DFT results

* Cd2Hg2ZnSe5 [Cm, #8], +1.5% biaxial strain in the (001) plane, other dimensions held: LDA strain energy 4.839 meV per atom, ⟨σ_∥⟩ (tension positive) 1.864 GPa